DFT results

Calculations on NaCoO2 (Pna21) with r²SCAN+U yield a rigidity modulus of 24 GPa and a Young's modulus of 61 GPa. With r2SCAN meta-GGA, we obtain for Zr3O2 (No. 167) a rigidity modulus of 109 GPa and a Young's modulus of 274 GPa. Calculations on LaPt4Ag (No. 216) with r2SCAN meta-GGA yield a rigidity modulus of 66 GPa and a Young's modulus of 175 GPa. Calculations on CuAu-type AgInS2 with r²SCAN+rVV10 yield a rigidity modulus of 14 GPa and a Young's modulus of 39 GPa. With r2SCAN meta-GGA, we obtain for BiScO3 (No. 161) a rigidity modulus of 42 GPa and a Young's modulus of 109 GPa. With r²SCAN+rVV10, we obtain for YTe (No. 194) a rigidity modulus of 34 GPa and a Young's modulus of 86 GPa. Calculations on In4SeS4 (No. 87) with DFT (PBEsol) yield a rigidity modulus of 30 GPa and a Young's modulus of 78 GPa. Calculations on ZnGe(BO3)2 (No. 148) with r2SCAN meta-GGA yield a rigidity modulus of 91 GPa and a Young's modulus of 235 GPa. With r2SCAN meta-GGA, we obtain for La2NiOs3 (No. 166) a rigidity modulus of 34 GPa and a Young's modulus of 96 GPa. Calculations on SnBrF (No. 14) with r2SCAN meta-GGA yield a rigidity modulus of 8 GPa and a Young's modulus of 19 GPa. With r²SCAN+rVV10, we obtain for KAlTe2 (I4/mcm) a rigidity modulus of 16 GPa and a Young's modulus of 39.2 GPa. With r²SCAN+U, we obtain for CaGaF5 (No. 15) (spin polarisation off) a rigidity modulus of 35.4 GPa and a Young's modulus of 93 GPa.